Calculated properties

Q: What does DFT-PBE give for the neutral N vacancy in CHfNTi (P4/mmm) (32-atom supercell, +0.5% in-plane biaxial strain, (001)-oriented in the ordered crystal's frame)?
A: The mean outward shift of the defect site's first shell of neighbours is 0.074 Å and the largest shift of a host atom is 0.115 Å.